Computed values

1. α-cristobalite SiO2(101) slab terminated by 4.9 single Si–OH groups per nm² of surface, etch step (*O)3Si(NH2) + HF(g) + H2O(g) → (*O)3SiF + H2O(g) + NH3(g) (HF replacing NH2, with H2O as the proton's relay), A_cell = 1.63 nm²: HSE06-D3(BJ)//r2SCAN+rVV10 with a ωB97M-V cluster correction (remark: r2SCAN+rVV10 missed its lab check on barriers) energy barrier from the adsorbed reactants to the transition state 0.57 eV, TS energy relative to isolated reactants -0.66 eV, activation energy of the reverse reaction starting from the adsorbed products 1.11 eV, overall activation energy (maximum energy rise from any state to any later state, desorption included) 1.19 eV
2. gaseous IrO2Br2, name: dibromodioxoiridium: CCSD(T)//ωB97X-D3(BJ) (remark: not checked against measurements; a large triples correction) VIE 9.24 eV
3. the gas-phase ion-pair formation e⁻ + SiF3O → SiF3⁺ + O⁻ + e⁻: B2GP-PLYP-D3(BJ)//ωB97X-D3(BJ) (remark: not checked against measurements) thermochemical threshold at 0 K 12.58 eV
4. WO3 (space group P21/c), Ru on W's site: G₀W₀@r2SCAN + r2SCAN relaxation energies (remark: less sure for a partly filled d or f shell; a charge may not be stable; the host's gap is unsure; not converged with the cell's size; not checked against measurements) transition level ε(+/2+) measured from the VBM 0.87 eV
5. amorphous phase of In-Ga-Zn-O with 3:1:1 cation stoichiometry, H atom (neighbours In at 1.80 Å (which has 5 O), In at 1.97 Å (5 O), Zn at 2.13 Å (4 O); nearest O at 2.37 and 2.45 Å) at an O vacancy holding one H (charge +1; as H on metal; the missing O was bonded to 2 In and 1 Zn; nearest metals In at 1.8 Å, Zn at 1.9 Å, In at 2.1 Å, In at 3.3 Å and Zn at 3.4 Å): HSE06 on r2SCAN geometries (remark: such values missed their lab check, which had only other elements; a learned potential made the glass; includes a lasting rearrangement of the glass) C_Q (e²qQ/h) of ²H 0.054 MHz, quadrupolar asymmetry parameter ηQ 0.28
6. fluorite-type CoSi2 (space group Fm-3m), He migration by the interstitial mechanism, path: the lowest for long-range travel: RPBE (remark: not checked against measurements) lowest eigenvalue of the saddle-point elastic dipole tensor relative to the orientation-averaged ground state (positive for lattice expansion) 7.6 eV, intermediate principal component of the activation elastic dipole, saddle point minus orientation-averaged ground state (positive if it expands the crystal) 8.0 eV, ΔP_max, largest principal elastic dipole of the transition state after subtracting the orientation-averaged ground-state dipole (positive for dilatation of the crystal) 11.3 eV
7. dissociative (e,2e) ionization of gas-phase WCl2(OH) to OH⁺ and neutral WCl2: ωB97M-V//ωB97X-D3(BJ) (remark: not checked against measurements; a ground state's spin is unsure) thermochemical threshold at 0 K 17.83 eV
8. bare β-Si3N4(0001), band of the wag of CH2 bonded to C and N (2 modes per cell) at the reacting site after the step Hf(NEtMe)4 → Hf(NEtMe)3* + NEtMe*, 1.5 nm² cell: rev-vdW-DF2 (remark: not checked against measurements; the product may have lower forms) IR band intensity per simulation cell (electric field along the surface normal) 5.6 km/mol
9. acetylacetone (enol) adsorbed on diamond(100)-(2×1), with one H on each dimer atom, coverage 0.99 per nm², intact: rev-vdW-DF2//r2SCAN+rVV10 (remark: not checked against measurements) adsorption energy (negative if bound) -0.43 eV
10. Zr-doped rocksalt AlN with Zr on 6.25% of cation sites and charge-compensating cation vacancies on 2.08%, no applied stress, one SQS realization with cell contents Al44Zr3N48: HSE06 on r2SCAN+rVV10 geometries (remark: not checked against measurements) E_VBM − E_VBM(wurtzite), aligned at the anions -0.42 eV, ΔEc relative to wurtzite (anion-aligned) -0.81 eV
11. indium zinc oxide (amorphous, 1 In per 3 Zn), O atom (bonded to 4 Zn at 1.91 to 2.05 Å), non-defective cell, melt-quench realization 1: LAK on r2SCAN geometries (remark: such values missed their lab check; a learned potential made the glass) C_Q (e²qQ/h) of ¹⁷O -2.30 MHz
12. clean Mo(110) surface, reaction [C6H5N]H* + Mo(NMe2)4 → [C6H5N]Mo(NMe2)3* + HNMe2 (Mo(NMe2)4 = tetrakis(dimethylamido)molybdenum) at a full inhibitor layer of aniline (bound by aniline → C6H6N* + ½ H2; 2.6 per nm²), less one molecule per cell,, in-plane cell area 1.54 nm²: r2SCAN+rVV10 (remark: not checked against measurements; an unconfirmed saddle) ETS relative to the separated reactants -0.75 eV
13. Ru(CH2CHCHCH2)(CO)2(a) → Ru(CO)2(a) + CH2CHCHCH2(a) on the ruthenium (0001) surface: harmonic transition-state theory on r2SCAN+rVV10//rev-vdW-DF2 (remark: the same calculation in rev-vdW-DF2 missed its lab check on barriers; the saddle has no imaginary mode on a rigid slab) base-10 logarithm of the forward reaction rate constant in s⁻¹ at 200 °C 11.0, base-10 logarithm of the forward reaction rate constant in s⁻¹ at 300 °C 11.3, base-10 logarithm of the forward reaction rate constant in s⁻¹ at 400 °C 11.5, log10 of the reverse rate constant in s⁻¹ at 300 °C, per site at unit coverages 6.9
14. ScCl adsorbed on Al/Sc-terminated Al3Sc(111) precovered with 13.8 Al per nm², 1.16 nm² cell: rev-vdW-DF2 (remark: this method missed its lab check on clean surfaces) formation energy relative to Sc(s), HCl(g) and H2(g) -1.88 eV, ΔE_ads relative to the clean surface (positive = weaker adsorption) 0.42 eV
15. acac* → CH3C(O)CHC(CH2)O* + H* reaction on aluminum/cobalt-terminated CoAl(110), acac: acetylacetonate: harmonic transition-state theory on optB88-vdW//rev-vdW-DF2 (remark: the same calculation in rev-vdW-DF2 missed its lab check on barriers) base-10 logarithm of the forward reaction rate constant in s⁻¹ at 200 °C 7.5, base-10 logarithm of the forward reaction rate constant in s⁻¹ at 300 °C 8.4, base-10 logarithm of the forward reaction rate constant in s⁻¹ at 400 °C 9.1, log10 of the reverse rate constant in s⁻¹ at 300 °C, per site at unit coverages 4.7
16. reaction H2* → 2 H* on Al-terminated θ-CuAl2(001): r2SCAN+rVV10//rev-vdW-DF2 (remark: the same calculation in rev-vdW-DF2 missed its lab check) barrier height from the adsorbed reactant to the transition state 0.56 eV, transition-state energy relative to the gas-phase reactant 0.51 eV
17. the reaction SiN(CH3)2* → N(CH3)2* + Si* on Si-terminated ZrSi2(021) (axes c < a < b): optB88-vdW//rev-vdW-DF2 (remark: the same calculation in rev-vdW-DF2 missed its lab check) barrier height from the adsorbed reactant to the transition state 0.93 eV
18. atomic H on the Cl-terminated Ge(111) surface, with every outermost Ge atom capped by one Cl, coverage 0.80 per nm², reacted: HCl (with Cl from the surface, unbound): RPBE-D3//r2SCAN+rVV10 (remark: not checked against measurements; other products may be lower) reactive adsorption energy E_ads vs. gas-phase adsorbate (more negative = stronger binding) -1.34 eV
19. WAl12 (space group Im-3): r2SCAN+rVV10//rev-vdW-DF2 harmonic formation enthalpy at 298 K -0.063 eV atom⁻¹
20. amorphous SiCN:H dielectric whose H atomic fraction is 39% (represented by Si36N22C28H54), one CH4 molecule, most stable site in a single supercell, center 2.33 Å from the nearest unperturbed host atom, shortest guest–host distance d(H–H) = 2.15 Å: r2SCAN+rVV10 (remark: not checked against measurements; the glass is a bond-switching model) incorporation energy E_inc (free-gas reference, negative means bound) -0.22 eV, change in zero-point energy on dissolution 0.07 eV
21. clean Ta(110) surface, aniline adsorbed, in-plane cell area 1.23 nm²: transition-state theory on rev-vdW-DF2//r2SCAN+rVV10 (remark: this method missed its lab check on desorption) Arrhenius parameter Ea of molecular desorption at 250 °C 3.20 eV, log10[k_des,mol (s⁻¹)] at 150 °C -18.7, log10[k_des,mol (s⁻¹)] at 250 °C -11.4, log10[k_des,mol (s⁻¹)] at 350 °C -6.5, log10[k_des,mol (s⁻¹)] at 450 °C -2.9
22. C2H5* + O* → C2H4* + OH* on Rh(111): harmonic transition-state theory on r2SCAN+rVV10//rev-vdW-DF2 (remark: the same calculation in rev-vdW-DF2 missed its lab check on barriers; the slab's lower magnetic state isn't used) base-10 logarithm of the per-site forward rate constant in s⁻¹ at 200 °C and unit coverages 2.8, base-10 logarithm of the per-site forward rate constant in s⁻¹ at 300 °C and unit coverages 4.5, base-10 logarithm of the per-site forward rate constant in s⁻¹ at 400 °C and unit coverages 5.7, log10 of the reverse rate constant in s⁻¹ at 300 °C, per site at unit coverages 2.9
23. gallium zinc oxide (amorphous, 1 Ga per 1 Zn), O atom (neighbours Ga at 1.85 Å (which has 4 O), Zn at 1.87 Å (4 O), Zn at 1.94 Å (4 O); 2.51 Å from the defect) at interstitial H (charge 0; as H on metal; nearest metals Zn at 1.8 Å, Zn at 1.9 Å, Zn at 3.0 Å, Ga at 3.2 Å and Zn at 3.3 Å): HSE06 on r2SCAN geometries (remark: a learned potential made the glass; the structure isn't a minimum in HSE06; this form is never the stable one in HSE06) Ns↑ − Ns↓ in the atom's PAW sphere 0.004 electrons, p contribution to the atom's net spin in its projector augmented-wave (PAW) sphere 0.107 electrons
24. hexagonal La2O3, V_O–V_O center, charge -3, spin 3/2, on the O site with 4 La at a mean 2.39 Å and the O site with 4 La at a mean 2.39 Å, about C2h symmetry, nucleus: La with 6 O at 2.37 to 2.84 Å, 3.72 Å from the atom with the most spin, mean of 4 alike: r2SCAN on HSE06 geometries (remark: hardly checked against measurements for such a metal; the ground state is unsure; the orbital term is left out, and may be large; the isotropic part lacks core polarization) isotropic HFCC for lanthanum-139 31.6 MHz, anisotropic ¹³⁹La hyperfine coupling constant b (A∥ = a + 2b) -3.61 MHz
25. pristine (100) face of TiN, ordered monolayer of the thiol C12H10S (R-SH → RS* + ½ H2, R = biphenyl-4-yl): r2SCAN+rVV10 on rev-vdW-DF2 geometries (remark: not checked against measurements; a small difference, which magnifies errors) reaction energy per additional molecule as coverage goes from 3.20 to 3.74 nm⁻² (negative if favourable) -1.0 eV, reaction energy per additional molecule as coverage goes from 3.74 to 4.48 nm⁻² (negative if favourable) -0.9 eV
26. gas-phase reaction MgCl(hmds) → MgCl + hmds, hmds: bis(trimethylsilyl)amido: a collision-limit estimate on ωB97M-V//PBE0-D3(BJ) (remark: not checked against measurements) upper-limit estimate of log10(k∞ / s⁻¹) at T = 200 °C -25.6, upper-limit estimate of log10(k∞ / s⁻¹) at T = 300 °C -17.9, upper-limit estimate of log10(k∞ / s⁻¹) at T = 400 °C -12.5
27. wurtzite BeO (space group P6_3mc, #186), S_O, N_defect = 1E+20 cm-3, zero defect charge: r2SCAN + T-matrix and Boltzmann transport (remark: this method missed its lab check) κL (⊥ c, 300 K) 209 W/mK, c-axis lattice thermal conductivity κL at 300 K 220 W/mK
28. single In atom on freestanding monolayer 1H-MoTe2 with a V_Mo defect, at the site of strongest binding: r2SCAN+rVV10 absolute out-of-plane displacement from the sheet mid-plane 0.00 Å, net atomic charge of In from Bader analysis 0.87 e, Hirshfeld magnetic moment of In 0.04 μB, total spin moment M_tot 3 μB, minimum In–Te separation 2.90 Å
29. TaN (space group Fm-3m, #225), under uniaxial tension along [111], all other stress components relaxed: DFT (r2SCAN) (remark: in r2SCAN the structure is unstable, or nearly so, even before it's strained) strain energy at 45% tensile strain 1210.1 meV/atom, strain energy at 47.5% tensile strain 1354.0 meV/atom, strain energy at 50% tensile strain 1499.5 meV/atom, strain energy at 52.5% tensile strain 1645.3 meV/atom, strain energy at 55% tensile strain 1790.3 meV/atom, strain energy at 57.5% tensile strain 1933.9 meV/atom
30. amorphous organosilicate dielectric (SiCOH) averaging 0.67 methyl groups per silicon atom (simulated as Si27C18O45H54), reaction Si-CH3 + CH3OH → Si-OCH3 + CH4 of one molecule with one Si-CH3 bond, attack on Si bonded to 3 O and 1 C, cleaving one typical 1.83 Å bond to C that carries 3 H and 1 Si, at 108°, 111° and 113° to that bond: rev-vdW-DF2 on r2SCAN+rVV10 geometries (remark: the same calculation in r2SCAN+rVV10 missed its lab check on reaction energies; the glass is a bond-switching model) energy change on reaction (starting from the free gas and the empty glass, by-product lost to the gas phase, negative if energetically favoured) -1.17 eV
31. Ge–Si oxidation reaction between HO2⁻ and the GeH2(OH)–SiH3 molecular cluster model of SiGe in aqueous solution, stepwise oxidation mechanism, 3 additional explicit waters, etchant concentration 1 mol/L: ωB97M-V/SMD//B3LYP-D4 (remark: this method missed its lab check; ωB97M-V's barriers for Ge and SiGe are far above those from measured etch rates) maximum Gibbs energy rise from the reactants or any minimum to a later transition state at 25 °C 33.6 kJ mol⁻¹, log10 of the per-bond transition state theory rate in s⁻¹ at 25 °C in 1 M etchant 6.9, per-bond log_10(k_TST/L mol⁻¹ s⁻¹) at 25 °C in the dilute limit 6.9
32. InGaZnO4 in a low-density amorphous state at 5.24 g/cm³, O atom (neighbours Ga at 1.80 Å (which has 4 O), Ga at 1.94 Å (5 O), Zn at 1.99 Å (3 O); 3.05 Å from the defect) at interstitial H (charge -1; as H on metal; nearest metals Zn at 1.7 Å, Zn at 1.8 Å, Zn at 3.5 Å, Ga at 3.6 Å and In at 3.7 Å): DFT (r2SCAN) (remark: such values missed their lab check; a learned potential made the glass; usually not the lowest form at this charge; includes a lasting rearrangement of the glass; the sign means little, as η is near 1) C_Q (e²qQ/h) of ¹⁷O 4.74 MHz, quadrupolar asymmetry parameter ηQ 0.91